Computed values

We ran r2SCAN meta-GGA on NdLi (No. 221) and found that its density ρ is 4.42 g/cc and its density of states at the Fermi level is 1.075 per eV per atom.